{"compound": "Hg2Pt", "space_group": "P4/mmm, no. 123", "system": "(111) face", "method": "PBEsol", "surface energy [J/m²]": 0.80}